Computed values

Q: What does MACE-MPA-0 (machine-learned potential) give for Fe2Ca2Ge2N (space group C2/m)?
A: The B_0 is 63 GPa.

Q: What does HSEsol give for SiCl3 (space group R-3) (at 1 GPa)?
A: The calculated band gap E_g is 6.16 eV.

Task: estimate the PET-OMat-S (machine-learned potential) result for Hf2GeSi2 (space group P4/mbm).
Answer: lowest zone-center optical phonon frequency (negative if imaginary) -76.80 cm-1

Q: What does HSE06 give for Ni4Cu5Sn3 (space group P3m1) (+1% biaxial strain in the (11-20) plane)?
A: The density of states N(E) averaged over approximately E_F ± 0.4 eV is 0.329 states/eV per atom, the energy difference ΔE with respect to the unstrained lattice is 1.840 meV atom⁻¹ and the ⟨σ_∥⟩ (tension positive) is 2.154 GPa.

Q: What does PBEsol+D3 give for rubidium dibromoiodide (space group R-3m) (in the unit cell of KIBr2)?
A: The hole conductivity effective mass (directional harmonic mean) is 1.435 m₀.

Q: What does GW (G0W0 from PBEsol) give for lithium hexafluorostannate (space group P321)?
A: The calculated band gap E_g is 9.63 eV.

Q: What does PBEsol give for Pb7Se3Te4 (space group R-3m) (R-3m-type order, 29% pairs of dissimilar atoms)?
A: The average volume per atom is 31.2 Å^3/atom.

Task: estimate the HSE06 result for yttrium gallium oxide (Y3GaO6) (space group Cmc21) (ε_biax = +2% in the (001) plane).
Answer: electron effective mass m* 0.45 m₀

Task: estimate the r2SCAN result for ordered HgSnS0.5Te1.5 (space group Pmmm).
Answer: average volume per atom 28.3 Å^3/atom

Q: What does r2SCAN give for vanadium titanium oxide (V2Ti2O7) (space group Fd-3m)?
A: The magnetic moment per atom is 0.36 μ_B/atom.

Task: estimate the PBEsol result for Sn6SSeTe4 (space group P-3m1).
Answer: ΔH_f -0.34 eV/atom

Task: estimate the DSH result for C18H8O4 (space group P21/c).
Answer: calculated direct band gap 4.582 eV

Q: What does HSE06 give for the Nb-Mo compound Nb3Mo5 (space group P4/mmm)?
A: The ΔH_f is -0.14 eV/atom.

Task: estimate the PBEsol result for manganese germanide (Mn5Ge3) (space group I4/mcm).
Answer: average volume per atom 12.4 Å^3/atom

Q: What does HSE06 give for cerium monosulfide (space group Fm-3m)?
A: The density of states N(E) averaged over approximately E_F ± 0.2 eV is 0.631 states/eV per atom, the average electron speed at the Fermi level is 2.235 10⁵ m/s, the G_VRH is 54.02 GPa, the Young's modulus E in the Hill approximation is 137.2 GPa, the C11 is 267.2 GPa and the C12 is 15.16 GPa.

Task: estimate the LDA result for molybdenum digermanide (space group P6222).
Answer: ΔH_f -0.21 eV/atom